Calculated properties

| Formula | Case | Theory | Remark | Energy of the segregated solute minus that of the solute on a substitutional site in bulk Mo [eV] |
|---|---|---|---|---|
| P at the Σ9 (114)[1-10] symmetric tilt grain boundary in bcc Mo | substituting for Mo 1.3 Å from the boundary plane, one solute atom per 0.84 nm² | DFT (r2SCAN) | this method missed its lab check | -1.27 |